First-principles data

Crystal & Symmetry & Case & Method & Remark & Result \\
\hline
orthorhombic CaSc₂O₄ & No. 62 & temperature: 300, grain: 20, mass of: Sc, mass: 175.0 & Boltzmann equation in r2SCAN, with Sc's mass set to 175 & - & directionally averaged κ_L at 300 K from the r2SCAN phonon BTE with one element's mass altered 6.07 W/mK; lattice thermal conductivity along the most conductive direction at 300 K (BTE, r2SCAN, atomic mass of one element changed) 10.47 W/mK; lattice thermal conductivity along the least conductive direction at 300 K (BTE, r2SCAN, one element's atomic mass modified) 3.79 W/mK; κ_L,max/κ_L,min at 300 K (r²SCAN, BTE, mass of one element modified) 2.76; orientationally averaged lattice thermal conductivity κ_l at 300 K with monoisotopic elements and mass substitution on one species (Peierls–Boltzmann equation, r2SCAN) 6.09 W/mK; average frequency-normalised phonon broadening at 300 K from Boltzmann transport in r2SCAN with a modified mass for one element 2.23 % \\
tetragonal Bi₂OSe₂ & No. 129 & temperature: 300, mass of: Se, mass: 32.1 & Boltzmann equation in r2SCAN+rVV10, with Se's mass set to 32.1 & - & directionally averaged κ_L at 300 K from the r2SCAN phonon BTE with one element's mass altered 2.14 W/mK; lattice thermal conductivity along the most conductive direction at 300 K (BTE, r2SCAN, atomic mass of one element changed) 2.96 W/mK; orientationally averaged lattice thermal conductivity κ_l at 300 K with monoisotopic elements and mass substitution on one species (Peierls–Boltzmann equation, r2SCAN) 2.14 W/mK; average frequency-normalised phonon broadening at 300 K from Boltzmann transport in r2SCAN with a modified mass for one element 6.30 %; relative coherence contribution to the lattice thermal conductivity at 300 K (BTE, r2SCAN, one element's mass changed) 10.00 %; relative weight of four-phonon processes in the scattering of heat-conducting phonons at 300 K after changing the mass of one atomic species (r2SCAN Boltzmann transport) 14.0 % \\
hexagonal Sc₃AlN₂ & No. 194 & temperature: 300, mass of: Al, mass: 3.0 & Boltzmann equation in r2SCAN, with Al's mass set to 3 & without scattering by electrons; metallic, and in good metals electrons carry most of the heat; the lattice part leaves out scattering by electrons, so may be too high & directionally averaged κ_L at 300 K from the r2SCAN phonon BTE with one element's mass altered 17.06 W/mK; lattice thermal conductivity along the most conductive direction at 300 K (BTE, r2SCAN, atomic mass of one element changed) 20.49 W/mK; lattice thermal conductivity along the least conductive direction at 300 K (BTE, r2SCAN, one element's atomic mass modified) 10.20 W/mK; κ_L,max/κ_L,min at 300 K (r²SCAN, BTE, mass of one element modified) 2.01; orientationally averaged lattice thermal conductivity κ_l at 300 K with monoisotopic elements and mass substitution on one species (Peierls–Boltzmann equation, r2SCAN) 17.06 W/mK; lattice thermal conductivity along the a axis at 300 K from the Boltzmann transport equation in r2SCAN with the atomic mass of one element changed 20.49 W/mK \\
trigonal LuSnSbO₆ & No. 149 & temperature: 300, grain: 20, mass of: Sn, mass: 69.7 & Boltzmann equation in r2SCAN, with Sn's mass set to 69.7 & - & directionally averaged κ_L at 300 K from the r2SCAN phonon BTE with one element's mass altered 13.76 W/mK; lattice thermal conductivity along the most conductive direction at 300 K (BTE, r2SCAN, atomic mass of one element changed) 14.56 W/mK; lattice thermal conductivity along the least conductive direction at 300 K (BTE, r2SCAN, one element's atomic mass modified) 12.18 W/mK; κ_L,max/κ_L,min at 300 K (r²SCAN, BTE, mass of one element modified) 1.20; orientationally averaged lattice thermal conductivity κ_l at 300 K with monoisotopic elements and mass substitution on one species (Peierls–Boltzmann equation, r2SCAN) 13.84 W/mK; average frequency-normalised phonon broadening at 300 K from Boltzmann transport in r2SCAN with a modified mass for one element 0.86 % \\
MgHfN2 & I41/amd & temperature: 300, mass of: Mg, mass: 40.1 & Boltzmann equation in r2SCAN, with Mg's mass set to 40.1 & - & directionally averaged κ_L at 300 K from the r2SCAN phonon BTE with one element's mass altered 12.82 W/mK; lattice thermal conductivity along the most conductive direction at 300 K (BTE, r2SCAN, atomic mass of one element changed) 13.27 W/mK; lattice thermal conductivity along the least conductive direction at 300 K (BTE, r2SCAN, one element's atomic mass modified) 11.91 W/mK; κ_L,max/κ_L,min at 300 K (r²SCAN, BTE, mass of one element modified) 1.11; orientationally averaged lattice thermal conductivity κ_l at 300 K with monoisotopic elements and mass substitution on one species (Peierls–Boltzmann equation, r2SCAN) 13.11 W/mK; average frequency-normalised phonon broadening at 300 K from Boltzmann transport in r2SCAN with a modified mass for one element 1.56 % \\
chalcopyrite MgSiAs₂ & No. 122 & temperature: 300, mass of: Si, mass: 116.2 & Boltzmann equation in r2SCAN, with Si's mass set to 116.2 & - & directionally averaged κ_L at 300 K from the r2SCAN phonon BTE with one element's mass altered 15.06 W/mK; lattice thermal conductivity along the most conductive direction at 300 K (BTE, r2SCAN, atomic mass of one element changed) 15.94 W/mK; lattice thermal conductivity along the least conductive direction at 300 K (BTE, r2SCAN, one element's atomic mass modified) 14.61 W/mK; κ_L,max/κ_L,min at 300 K (r²SCAN, BTE, mass of one element modified) 1.09; orientationally averaged lattice thermal conductivity κ_l at 300 K with monoisotopic elements and mass substitution on one species (Peierls–Boltzmann equation, r2SCAN) 15.29 W/mK; average frequency-normalised phonon broadening at 300 K from Boltzmann transport in r2SCAN with a modified mass for one element 0.60 % \\
monoclinic Hg₂Ge₂AsP₃ & No. 5 & temperature: 300, mass of: Hg, mass: 112.4 & Boltzmann equation in r2SCAN, with Hg's mass set to 112.4 & without scattering by electrons & directionally averaged κ_L at 300 K from the r2SCAN phonon BTE with one element's mass altered 2.93 W/mK; lattice thermal conductivity along the most conductive direction at 300 K (BTE, r2SCAN, atomic mass of one element changed) 3.11 W/mK; lattice thermal conductivity along the least conductive direction at 300 K (BTE, r2SCAN, one element's atomic mass modified) 2.82 W/mK; κ_L,max/κ_L,min at 300 K (r²SCAN, BTE, mass of one element modified) 1.10; orientationally averaged lattice thermal conductivity κ_l at 300 K with monoisotopic elements and mass substitution on one species (Peierls–Boltzmann equation, r2SCAN) 2.95 W/mK; lattice thermal conductivity along the a axis at 300 K from the Boltzmann transport equation in r2SCAN with the atomic mass of one element changed 2.93 W/mK \\
thortveitite (Sc₂Si₂O₇) & - & temperature: 300, mass of: Si, mass: 47.9 & Boltzmann equation in r2SCAN, with Si's mass set to 47.9 & - & directionally averaged κ_L at 300 K from the r2SCAN phonon BTE with one element's mass altered 9.37 W/mK; lattice thermal conductivity along the most conductive direction at 300 K (BTE, r2SCAN, atomic mass of one element changed) 10.14 W/mK; lattice thermal conductivity along the least conductive direction at 300 K (BTE, r2SCAN, one element's atomic mass modified) 8.73 W/mK; κ_L,max/κ_L,min at 300 K (r²SCAN, BTE, mass of one element modified) 1.16; orientationally averaged lattice thermal conductivity κ_l at 300 K with monoisotopic elements and mass substitution on one species (Peierls–Boltzmann equation, r2SCAN) 9.38 W/mK; average frequency-normalised phonon broadening at 300 K from Boltzmann transport in r2SCAN with a modified mass for one element 1.96 % \\
orthorhombic Cu₂GeO₃ & No. 36 & temperature: 300, mass of: Ge, mass: 28.1 & Boltzmann equation in r2SCAN, with Ge's mass set to 28.1 & - & directionally averaged κ_L at 300 K from the r2SCAN phonon BTE with one element's mass altered 2.33 W/mK; lattice thermal conductivity along the most conductive direction at 300 K (BTE, r2SCAN, atomic mass of one element changed) 2.91 W/mK; lattice thermal conductivity along the least conductive direction at 300 K (BTE, r2SCAN, one element's atomic mass modified) 1.91 W/mK; κ_L,max/κ_L,min at 300 K (r²SCAN, BTE, mass of one element modified) 1.52; orientationally averaged lattice thermal conductivity κ_l at 300 K with monoisotopic elements and mass substitution on one species (Peierls–Boltzmann equation, r2SCAN) 2.34 W/mK; average frequency-normalised phonon broadening at 300 K from Boltzmann transport in r2SCAN with a modified mass for one element 4.02 % \\